Computed values

Within PBEsol on HSE06 geometries, Ca(Ga)-In(Ga) in hexagonal gallium(III) nitride (charge 0, spin 1/2, about C1 symmetry, nucleus: Ca with 4 N at 2.20 to 2.26 Å, part of the defect, 2.26 Å from the atom with the most spin) (remark: the isotropic part lacks core polarization) is found to have an isotropic ⁴³Ca hyperfine coupling a of 4.28 MHz and an anisotropic ⁴³Ca hyperfine constant b (A∥ = a + 2b) of -4.64 MHz.

Ca on Al's site next to Li on Al's site in wurtzite AlN (P63mc) (charge 0, spin 1/2, about C1 symmetry, nucleus: Ca with 5 N at 2.21 to 2.89 Å, part of the defect, 2.48 Å from the atom with the most spin) was studied in PBEsol on HSE06 geometries (remark: the isotropic part lacks core polarization), where its isotropic ⁴³Ca hyperfine coupling a equals -4.14 MHz and its anisotropic ⁴³Ca hyperfine constant b (A∥ = a + 2b) equals -1.65 MHz.

Be(Ga)-Ca(Ga) in monoclinic gallia (charge -1, spin 1/2, on the Ga site with 4 O at a mean 1.84 Å and the Ga site with 6 O at a mean 2.00 Å, about C1 symmetry, nucleus: Ca with 6 O at 2.15 to 2.35 Å, part of the defect, 2.33 Å from the atom with the most spin) was studied in PBEsol on HSE06 geometries (remark: the isotropic part lacks core polarization), where its isotropic ⁴³Ca hyperfine coupling a equals 1.83 MHz and its anisotropic ⁴³Ca hyperfine constant b (A∥ = a + 2b) equals -0.38 MHz.

Within r2SCAN on HSE06 geometries, Ca(Al)-V(O) in corundum (aluminium oxide) (charge +2, spin 1/2, about C1 symmetry, nucleus: Ca with 8 O at 2.10 to 2.79 Å, part of the defect, 2.78 Å from the atom with the most spin) (remark: the isotropic part lacks core polarization) is found to have an isotropic ⁴³Ca hyperfine coupling a of 2.42 MHz and an anisotropic ⁴³Ca hyperfine constant b (A∥ = a + 2b) of -0.19 MHz.